DFT results

Compound & Symmetry & Functional & Remark & Highest zone-center phonon [cm-1] \\
\hline
orthorhombic Sn2NTe & Pmm2, orthorhombic & DFT (PBE) & without LO-TO splitting & 283 \\